{"formula": "BaSbCl", "sg": "P4/nmm", "xc": "r²SCAN", "volume [Å³ per atom]": 31.9}
{"formula": "NaCu2AlP2", "sg": "Ibam", "xc": "vdW-DF3-opt2", "volume [Å³ per atom]": 19.5}
{"formula": "lacunar spinel GaTi4S8", "xc": "GGA-PBE", "volume [Å³ per atom]": 19.4}
{"formula": "YCoI4F", "sg": "P-42c", "xc": "r2SCAN+U", "volume [Å³ per atom]": 40.7}